Compound; Symmetry; Case; Functional; Remark; Result
baddeleyite-type hafnium dioxide; -; strontium dopant on a hafnium site adjacent to an oxygen-site vacancy, charge +1, spin 1/2, on the O site with 3 Hf at a mean 2.08 Å, about C1 symmetry, nucleus: Hf with 7 O at 2.04 to 2.26 Å, 2.21 Å from the atom with the most spin; hybrid DFT (HSE06); this charge is never the stable one; "Voronoi atomic spin population ρ -0.008 electrons; p contribution to the site's PAW-sphere spin magnetisation -0.001 electrons; d-orbital spin population in the atom's PAW sphere -0.009 electrons"
4H-carborundum; P6₃mc; sulfur dopant on a carbon site adjacent to a vanadium dopant on a silicon site, 4H polytype, charge +1, spin 1, on the quasi-cubic site of C and the quasi-cubic site of Si, about C3v symmetry, nucleus: Si with 4 C at 1.84 to 1.90 Å, 3.16 Å from the atom with the most spin, mean of 6 alike; PBEsol on HSE06 geometries; -; Voronoi atomic spin population ρ 0.009 electrons